According to r2SCAN, an O atom (bonded to 2 Ga and 1 Zn; to 1 Ga and 3 Zn without the defect; 1.56 Å from the defect) at an O vacancy (charge +2; the missing O was bonded to 2 Ga and 1 Zn; nearest metals Ga at 1.6 Å, Ga at 2.0 Å, Zn at 2.0 Å, Zn at 3.0 Å and Zn at 3.4 Å) in amorphous Ga-Zn oxide (Ga:Zn = 1:1) (remark: such values missed their lab check; a learned potential made the glass; includes a lasting rearrangement of the glass) has a quadrupole coupling C_Q of ¹⁷O of 5.16 MHz and a field-gradient asymmetry η of 0.14.
At the LAK on r2SCAN geometries level, an O atom (bonded to 4 In at 2.16 to 2.30 Å) in amorphous In-Ga oxide (In:Ga = 2:1) (defect-free, quenched sample 3) (remark: such values missed their lab check; a learned potential made the glass) shows a quadrupole coupling C_Q of ¹⁷O of -1.86 MHz.
At the LAK on r2SCAN geometries level, an O atom (bonded to 2 In and 2 Zn; 3.99 Å from the defect) at interstitial H (charge +1; as a hydroxyl; nearest metals Zn at 2.5 Å, Zn at 2.6 Å, Zn at 2.6 Å, Zn at 2.7 Å and Zn at 2.9 Å) in amorphous In-Zn oxide (In:Zn = 1:2) (remark: such values missed their lab check; a learned potential made the glass) shows a quadrupole coupling C_Q of ¹⁷O of -1.77 MHz.
At the LAK on r2SCAN geometries level, an O atom (bonded to 2 In and 1 Ga; 3.99 Å from the defect) at interstitial H (charge -1; as a hydroxyl; nearest metals Zn at 2.2 Å, Zn at 2.4 Å, Zn at 2.5 Å, In at 3.0 Å and In at 3.1 Å) in amorphous In-Ga-Zn-O (In:Ga:Zn = 3:2:1) (remark: such values missed their lab check; a learned potential made the glass; the structure isn't a minimum in HSE06; it may ionize in a larger cell; metals trap two of the electrons, and in HSE06 such forms are almost never as stable as charge +1) shows a quadrupole coupling C_Q of ¹⁷O of 5.01 MHz.
At the r2SCAN level, an O atom (bonded to 3 Ga; 3.04 Å from the defect) at an O vacancy (charge +2; the missing O was bonded to 4 Ga; nearest metals Ga at 2.1 Å, Ga at 2.3 Å, Ga at 2.4 Å, Ga at 2.7 Å and Ga at 3.1 Å) in amorphous In-Ga-O with In:Ga = 1:5 (remark: such values missed their lab check; a learned potential made the glass; includes a lasting rearrangement of the glass) shows a quadrupole coupling C_Q of ¹⁷O of 5.43 MHz and a field-gradient asymmetry η of 0.54.
At the r2SCAN level, an O atom (bonded to 1 Ga and 3 Zn; 3.07 Å from the defect) at interstitial H (charge -1; as H on metal; nearest metals Zn at 1.7 Å, In at 2.0 Å, In at 2.8 Å, Zn at 3.1 Å and Ga at 3.4 Å) in amorphous In-Ga-Zn oxide (In:Ga:Zn = 1:1:2) (remark: such values missed their lab check; a learned potential made the glass; usually not the lowest form at this charge) shows a quadrupole coupling C_Q of ¹⁷O of 4.67 MHz and a field-gradient asymmetry η of 0.89.
At the LAK on r2SCAN geometries level, an O atom (bonded to 4 In; 3.07 Å from the defect) at an O vacancy with one H 4.2 Å away (charge -1; as H on metal; the missing O was bonded to 1 In and 2 Ga; the metals nearest to the vacant site are Zn at 1.7 Å, In at 1.8 Å, In at 2.3 Å, In at 2.4 Å and Ga at 3.5 Å) in amorphous In-Ga-Zn-O (In:Ga:Zn = 4:1:1) (remark: such values missed their lab check; a learned potential made the glass; metals trap two of the electrons, and in HSE06 such forms are almost never as stable as charge +1) shows a quadrupole coupling C_Q of ¹⁷O of -1.83 MHz.
At the LAK on r2SCAN geometries level, an O atom (bonded to 2 In and 2 Zn at 1.93 to 2.19 Å) in amorphous In-Zn-O with In:Zn = 2:1 (defect-free, quenched sample 5) (remark: such values missed their lab check; a learned potential made the glass) shows a quadrupole coupling C_Q of ¹⁷O of -1.76 MHz.
According to r2SCAN, an O atom (neighbours Ga at 1.84 Å (which has 4 O), Zn at 1.90 Å (4 O), In at 2.05 Å (3 O); 2.58 Å from the defect) at an O vacancy holding one H (charge -1; as H on metal; the missing O was bonded to 3 In; nearest metals In at 1.8 Å, In at 2.3 Å, In at 2.5 Å, Zn at 2.9 Å and Ga at 3.0 Å) in amorphous In-Ga-Zn oxide (In:Ga:Zn = 2:3:1) (remark: such values missed their lab check; a learned potential made the glass; metals trap two of the electrons, and in HSE06 such forms are almost never as stable as charge +1) has a quadrupole coupling C_Q of ¹⁷O of 4.63 MHz and a field-gradient asymmetry η of 0.48.
According to r2SCAN, an O atom (bonded to 2 In and 1 Ga; 3.59 Å from the defect) at an O vacancy (charge +2; the missing O was bonded to 4 In; nearest metals In at 2.1 Å, In at 2.2 Å, In at 2.2 Å, In at 2.2 Å and Ga at 3.4 Å) in amorphous In-Ga-O with In:Ga = 1:1 (remark: such values missed their lab check; a learned potential made the glass) has a quadrupole coupling C_Q of ¹⁷O of 5.53 MHz and a field-gradient asymmetry η of 0.27.
According to r2SCAN, an O atom (bonded to 1 In and 2 Ga; 3.01 Å from the defect) at an O vacancy (charge +2; the missing O was bonded to 3 Ga; nearest metals Ga at 2.1 Å, Ga at 2.4 Å, Ga at 2.5 Å, In at 3.2 Å and Ga at 3.3 Å) in amorphous In-Ga-O with In:Ga = 1:2 (remark: such values missed their lab check; a learned potential made the glass) has a quadrupole coupling C_Q of ¹⁷O of 4.37 MHz and a field-gradient asymmetry η of 0.50.
At the LAK on r2SCAN geometries level, an O atom (bonded to 1 In and 2 Ga at 1.82 to 2.13 Å) in amorphous In-Ga-Zn-O (In:Ga:Zn = 1:4:1) (defect-free, quenched sample 7) (remark: such values missed their lab check; a learned potential made the glass) shows a quadrupole coupling C_Q of ¹⁷O of 4.68 MHz.
At the r2SCAN level, an O atom (bonded to 3 In and 1 Ga; 2.99 Å from the defect) at an O vacancy with one H 2.0 Å away (charge -1; as H on metal; the missing O was bonded to 3 In; the metals nearest to the vacant site are In at 1.7 Å, In at 1.7 Å, In at 2.2 Å, Ga at 3.6 Å and Ga at 3.6 Å) in amorphous In-Ga-Zn-O (In:Ga:Zn = 3:1:2) (remark: such values missed their lab check; a learned potential made the glass; metals trap two of the electrons, and in HSE06 such forms are almost never as stable as charge +1; the sign means little, as η is near 1) shows a quadrupole coupling C_Q of ¹⁷O of 1.54 MHz and a field-gradient asymmetry η of 0.99.
According to HSE06 on r2SCAN geometries, an O atom (bonded to 2 Ga and 2 Zn; 2.91 Å from the defect) at an O vacancy holding one H (charge +1; as H on metal; the missing O was bonded to 1 Ga and 2 Zn; nearest metals Ga at 1.8 Å, Zn at 1.9 Å, Zn at 2.4 Å, Zn at 3.3 Å and Zn at 3.6 Å) in amorphous Ga-Zn oxide (Ga:Zn = 1:5) (remark: such values missed their lab check; a learned potential made the glass) has a quadrupole coupling C_Q of ¹⁷O of -2.51 MHz.
At the LAK on r2SCAN geometries level, an O atom (bonded to 1 Ga and 3 Zn; 2.88 Å from the defect) at interstitial H (charge +1; as a hydroxyl; nearest metals Zn at 2.6 Å, In at 2.6 Å, Ga at 2.6 Å, In at 2.7 Å and Zn at 2.8 Å) in non-crystalline InGaZnO₄ (remark: such values missed their lab check; a learned potential made the glass; includes a lasting rearrangement of the glass) shows a quadrupole coupling C_Q of ¹⁷O of -2.45 MHz.
At the LAK on r2SCAN geometries level, an O atom (bonded to 4 In at 2.15 to 2.32 Å) in amorphous In-Zn-O with In:Zn = 5:1 (defect-free, quenched sample 6) (remark: such values missed their lab check; a learned potential made the glass) shows a quadrupole coupling C_Q of ¹⁷O of 1.77 MHz.
According to r2SCAN, an O atom (bonded to 2 Ga and 1 Zn; 2.79 Å from the defect) at interstitial H (charge -1; as a hydroxyl; nearest metals Ga at 2.5 Å, Zn at 2.5 Å, Zn at 2.5 Å, Ga at 3.0 Å and Ga at 3.0 Å) in amorphous Ga-Zn oxide (Ga:Zn = 2:1) (remark: such values missed their lab check; a learned potential made the glass; metals trap two of the electrons; includes a lasting rearrangement of the glass) has a quadrupole coupling C_Q of ¹⁷O of 5.48 MHz and a field-gradient asymmetry η of 0.42.
At the LAK on r2SCAN geometries level, an O atom (bonded to 3 Ga and 1 Zn; to 3 Ga without the defect; 3.33 Å from the defect) at an O vacancy (charge 0; the missing O was bonded to 3 Ga; nearest metals Ga at 1.2 Å, Ga at 1.7 Å, Ga at 2.6 Å, Ga at 3.1 Å and Ga at 3.1 Å) in amorphous Ga-Zn-O with Ga:Zn = 5:1 (remark: such values missed their lab check; a learned potential made the glass; includes a lasting rearrangement of the glass; the sign means little, as η is near 1) shows a quadrupole coupling C_Q of ¹⁷O of -3.55 MHz.
At the HSE06 on r2SCAN geometries level, an O atom (bonded to 2 In and 1 Zn; 3.08 Å from the defect) at an O vacancy (charge 0; the missing O was bonded to 2 In and 1 Zn; nearest metals In at 1.7 Å, In at 2.2 Å, Zn at 2.4 Å, In at 3.0 Å and In at 3.1 Å) in amorphous In-Ga-Zn oxide (In:Ga:Zn = 2:1:3) (remark: such values missed their lab check; a learned potential made the glass) shows a quadrupole coupling C_Q of ¹⁷O of 3.97 MHz.
According to LAK on r2SCAN geometries, an O atom (bonded to 1 In and 3 Zn; 2.85 Å from the defect) at an O vacancy (charge 0; the missing O was bonded to 4 Zn; nearest metals Zn at 1.7 Å, Zn at 1.8 Å, Zn at 1.9 Å, Zn at 2.1 Å and Zn at 3.2 Å) in amorphous In-Zn-O with In:Zn = 1:5 (remark: such values missed their lab check; a learned potential made the glass; it may ionize in a larger cell) has a quadrupole coupling C_Q of ¹⁷O of -1.88 MHz.
According to LAK on r2SCAN geometries, an O atom (bonded to 3 Ga at 1.84 to 2.04 Å) in non-crystalline Ga₂O₃ (defect-free, quenched sample 8) (remark: such values missed their lab check; a learned potential made the glass) has a quadrupole coupling C_Q of ¹⁷O of 5.08 MHz.
According to HSE06 on r2SCAN geometries, an O atom (bonded to 3 In and 1 Ga; 3.88 Å from the defect) at an O vacancy (charge +2; the missing O was bonded to 3 In and 1 Ga; nearest metals In at 2.0 Å, In at 2.0 Å, Ga at 2.2 Å, In at 2.6 Å and Ga at 3.7 Å) in amorphous In-Ga-O with In:Ga = 3:1 (remark: such values missed their lab check; a learned potential made the glass) has a quadrupole coupling C_Q of ¹⁷O of -1.65 MHz.
According to LAK on r2SCAN geometries, an O atom (bonded to 3 In and 1 Ga; 3.75 Å from the defect) at an O vacancy (charge +2; the missing O was bonded to 1 In, 2 Ga and 1 Zn; nearest metals In at 2.2 Å, Ga at 2.3 Å, Ga at 2.3 Å, Zn at 2.4 Å and Ga at 3.2 Å) in amorphous In-Ga-Zn-O (In:Ga:Zn = 1:2:1) (remark: such values missed their lab check; a learned potential made the glass; includes a lasting rearrangement of the glass; the sign means little, as η is near 1) has a quadrupole coupling C_Q of ¹⁷O of -2.74 MHz.
According to LAK on r2SCAN geometries, an O atom (neighbours Ga at 1.85 Å (which has 4 O), Zn at 2.04 Å (4 O), In at 2.07 Å (5 O); 1.38 Å from the defect) at an O vacancy (charge +2; the missing O was bonded to 2 In and 1 Ga; nearest metals Ga at 2.0 Å, In at 2.4 Å, In at 2.4 Å, Zn at 3.1 Å and Ga at 3.3 Å) in amorphous In-Ga-Zn-O (In:Ga:Zn = 2:1:2) (remark: such values missed their lab check; a learned potential made the glass) has a quadrupole coupling C_Q of ¹⁷O of 3.90 MHz and a field-gradient asymmetry η of 0.47.
At the HSE06 on r2SCAN geometries level, an O atom (bonded to 1 In, 1 Ga and 2 Zn; 3.12 Å from the defect) at interstitial H (charge -1; as H on metal; nearest metals In at 2.0 Å, In at 2.0 Å, Zn at 2.6 Å, Zn at 3.0 Å and Ga at 3.2 Å) in amorphous In-Ga-Zn-O (In:Ga:Zn = 5:1:3) (remark: such values missed their lab check; a learned potential made the glass; usually not the lowest form at this charge) shows a quadrupole coupling C_Q of ¹⁷O of -2.56 MHz.
According to r2SCAN, an O atom (bonded to 1 In and 3 Zn; 2.98 Å from the defect) at an O vacancy (charge +2; the missing O was bonded to 4 In; nearest metals In at 2.3 Å, In at 2.5 Å, In at 2.7 Å, In at 2.8 Å and Zn at 3.1 Å) in amorphous In-Zn oxide (In:Zn = 1:1) (remark: such values missed their lab check; a learned potential made the glass; includes a lasting rearrangement of the glass) has a quadrupole coupling C_Q of ¹⁷O of -2.22 MHz and a field-gradient asymmetry η of 0.28.
According to LAK on r2SCAN geometries, an O atom (bonded to 1 Ga and 3 Zn; 3.77 Å from the defect) at an O vacancy holding one H (charge -1; as H on metal; the missing O was bonded to 1 Ga and 3 Zn; nearest metals Ga at 1.7 Å, Zn at 1.9 Å, Zn at 2.1 Å, Zn at 2.3 Å and Ga at 3.5 Å) in amorphous Ga-Zn-O with Ga:Zn = 1:2 (remark: such values missed their lab check; a learned potential made the glass; metals trap two of the electrons, and in HSE06 such forms are almost never as stable as charge +1) has a quadrupole coupling C_Q of ¹⁷O of 2.37 MHz.
According to HSE06 on r2SCAN geometries, an O atom (bonded to 2 In and 1 Ga; 2.59 Å from the defect) at two interstitial H from a split H2 (charge 0; as one H on metal and a hydroxyl; the metals nearest to either H are In at 1.7 Å, Zn at 2.5 Å, Ga at 2.6 Å, In at 2.6 Å and Ga at 3.0 Å) in amorphous In-Ga-Zn oxide (In:Ga:Zn = 2:1:1) (remark: such values missed their lab check; a learned potential made the glass; the structure isn't a minimum in HSE06) has a quadrupole coupling C_Q of ¹⁷O of 4.53 MHz.
According to LAK on r2SCAN geometries, an O atom (bonded to 2 In and 1 Zn at 1.94 to 2.19 Å) in amorphous In-Ga-Zn-O (In:Ga:Zn = 5:1:6) (defect-free, quenched sample 5) (remark: such values missed their lab check; a learned potential made the glass) has a quadrupole coupling C_Q of ¹⁷O of 3.97 MHz.